Simulation summary

We ran PBEsol on a neutral Mo_Al center (site 5 of 5) in triclinic Mo2NiAl9 in P1, #1 (supercell size: 36 atoms, reference: pure elements) and found that its formation energy E_f is 0.7 eV.

When a neutral V_Ti center (site 2 of 2) in tetragonal Ti3Sb in I4/mmm, #139 (supercell size: 36 atoms) is calculated with r2SCAN, the D(E) averaged from about 0.4 eV below to about 0.4 eV above EF is 1.016 states/eV per atom, the spin polarization P close to the Fermi level is 5.96 %, the net spin magnetic moment per cell is 7.708 μ_B and the highest spin magnetic moment among all atomic sites is 0.847 μ_B.

We ran HSE06 on a Mo_Si center in sinoite (Si2N2O) (1 of 24 replaced) and found that its lattice constant a is 8.963 Å, its b-axis lattice constant is 5.521 Å, its lattice constant c is 4.876 Å, its average distance from the impurity site to the 4 nearest atoms is 1.930 Å and its volumetric strain based on volume per atom is 1.476 %.

When a (110)-oriented film of Y3Zn2Ga (~8 Å thick, outermost Ga replaced by In) is calculated with HSE06, the WF is 3.8 eV.

Experimentally, bulk Mo2N (phase not stated) has a band gap of 0 eV (a metal, no gap). We ran r2SCAN on the (100) surface of Mo2N in Pmmn (7.2 Å film) and found that its calculated bandgap is 0.0 eV.

When a neutral Sb_P center (site 5 of 5) in monoclinic In4Al4P5Sb3 in Pm, #6 (supercell size: 64 atoms, reference: pure elements) is calculated with HSE06 (remark: doubtful: it includes the strain energy of another functional's geometry), the formation energy E_f is 0.7 eV.

In the lab, undoped NiMoO4 (C2/m) shows a band gap of 2.2 eV. We ran HSE06 on a Pt_Ni center (site 2 of 2) in alpha-NiMoO4 in C2/m, #12 (1 of 4 replaced) and found that its calculated largest spacing between adjacent energy levels near the Fermi level is 2.636 eV, its calculated ε(lowest unoccupied) − ε(highest occupied) is 2.636 eV, its net spin magnetic moment per cell is 6 μ_B and its highest spin magnetic moment among all atomic sites is 1.730 μ_B.

When the orthorhombic CaRu2Ga3 (1 1 0) surface in Cmcm, #63 (d_slab = 12.1 Å) is calculated with r2SCAN+SOC (remark: doubtful: it includes the strain energy of another functional's geometry), the specific surface energy is 1.4 J m⁻².

When hexagonal Ti3Cu2In3 in P-62m, #189 is calculated with PET-OMat-S (machine-learned potential), the V/N is 18 Å3/atom.

When a (101)-oriented film of Sc2O (~12 Å thick, outermost Sc replaced by La) is calculated with PBEsol, the WF is 2.5 eV.

We ran PBEsol on monoclinic Mg3HgO2S2 in C2, #5 and found that its V/N is 17 Å3/atom.

When a Pt_Cu center (next to 8 Cu and 4 Rh) in triclinic Rh2Cu5 in P-1, #2 (1 of 20 replaced) is calculated with r2SCAN, the D(E) averaged from about 0.4 eV below to about 0.4 eV above EF is 0.946 states/eV per atom.